Calculated properties

With GGA-PBEsol, we obtain for a (100)-oriented surface of paratellurite (TeO₂) (thickness t = 9.7 Å) an ionization potential (IP) of 5.74 eV.

With HSE06+D3(BJ), we obtain for an ultrathin sheet of ThOI₂ (R3m, rhombohedral) (1 monolayer) an EA of 3.87 eV.

With SOGGA, we obtain for CaSb7Te6 (Cm) (middle pair) (remark: doubtful: it includes the strain energy of another functional's geometry) a defect pairing energy (negative when pairing is favourable) of 1.760 eV.

Calculations on LaPt₂ZnSi (P4/nmm, tetragonal) with vdW-DF3-opt2 yield a mean density of states in a window of roughly ±0.4 eV centred on EF of 0.673 states/eV per atom.

With r2SCAN meta-GGA, we obtain for copper substituting for chromium (Cu_Cr) in V₅W₂Cr (I4/mmm, tetragonal) (substitution level 1/4) a mean density of states in a window of roughly ±0.4 eV centred on EF of 1.034 states/eV per atom.

Calculations on SrFeRuO₆ (P312, trigonal) with HSE06 hybrid DFT (remark: doubtful) yield a total magnetic moment per atom of 0.00 μ_B/atom.

With GGA-PBEsol, we obtain for RhCu₅ (Pm, monoclinic) a computed band gap of 0.00 eV.

With HSE06+D3(BJ), we obtain for Hf₂NbTe₆ (C2/m, monoclinic) (remark: doubtful: it includes the strain energy of another functional's geometry) an enthalpy of formation of -0.75 eV atom⁻¹.

With HSE03, we obtain for a (010)-oriented surface of HgZn₂Se₃ (Cc, monoclinic) (thickness t = 18.5 Å) a computed lowest direct band-gap energy E_dir of 1.582 eV.

Calculations on LaRuIrP2 (P4/nmm) with PET-OMAD-S (machine-learned potential) yield an atomic volume of 16.7 Å3/atom.

With HSE06 hybrid DFT, we obtain for a (100)-oriented surface of IrPt (P4/nmm, tetragonal) (thickness t = 5.5 Å) a work function Φ of 5.69 eV.

With r2SCAN meta-GGA, we obtain for Ti₁₀NiSnSb₄ (C2, monoclinic) a unit cell dimension a of 11.69 angstrom, a b lattice parameter of 10.46 angstrom and a cell parameter along the c axis of 5.210 angstrom.

Calculations on strontium substituting for indium (Sr_In) (4-fold site) in InTe (I4/mcm, tetragonal) (substitution level 1/16) with HSE06 hybrid DFT yield a computed E_LUMO − E_HOMO of 0.000 eV.

In the lab, undoped Al0.25Ga0.25In0.5P (alloy, F-43m) shows a band gap of 2.25 eV (disordered alloy, at direct-indirect crossover composition). With M11, we obtain for As substituting for P (site 3 of 8) in In2GaAlP4 (Pm) (1 in 16) a computed largest energy gap near the Fermi level of 6.093 eV and a computed E_LUMO − E_HOMO of 6.093 eV.

With r2SCAN meta-GGA, we obtain for a slab cut parallel to the (110) plane of HfTiCu (approx. thickness 11 Å, Au instead of the outermost Cu) a work function Φ of 4.08 eV.

Calculations on a neutral arsenic-on-aluminum antisite defect (As_Al) (site 2 of 2) in In₂Al₃P₂As₃ (C2, monoclinic) (30-atom supercell, elemental reference states) with MACE-MPA-0+D3(BJ) (machine-learned potential) yield a defect formation energy of 2.04 eV.

With r2SCAN meta-GGA, we obtain for RhNi₂Al₃ (P4/mmm, tetragonal) a unit cell dimension a of 2.904 angstrom and a cell parameter along the c axis of 8.726 angstrom.

Calculations on a (110)-oriented surface of YPd₂Sn (Fm3̄m, cubic) (thickness t = 7.1 Å) with r²SCAN+SOC yield a work function Φ of 3.61 eV.

With PET-OMat-S (machine-learned potential), we obtain for a (001)-oriented surface of TiNiSi-type MnCoGe (thickness t = 7.0 Å) a surface energy of 2.06 J/m2.

Calculations on InMnGaF₆ (P312, trigonal) with HSE06 hybrid DFT yield a maximum site-projected spin moment of 4.478 μ_B.

With GGA-PBEsol, we obtain for Hf substituting for Ti (8-fold site) in Ti3Co5 (Cmmm) (1 in 12) a mean density of states in a window of roughly ±0.4 eV centred on EF of 0.780 states/eV per atom, a near-EF spin polarization of -10.05 %, a net magnetic moment of the simulation cell (spin only) of 2.156 μ_B and a maximum site-projected spin moment of 0.407 μ_B.

Calculations on Cu4Cd2TiSnSe4Te4 (Amm2) with GGA-PBEsol yield an enthalpy of formation of -0.31 eV atom⁻¹.

With SCAN+rVV10, we obtain for Cd₄O₂TeSe (I4̄, tetragonal) an enthalpy of formation of -0.81 eV atom⁻¹.

Calculations on RuRh₂Co (P4/mmm, tetragonal) with GGA-PBEsol yield a unit cell dimension a of 2.649 angstrom, a cell parameter along the c axis of 7.288 angstrom, a density ρ of 11.88 g/cm^3, a mean nearest-neighbor separation of 2.593 angstrom and a min. internuclear distance of 2.574 angstrom.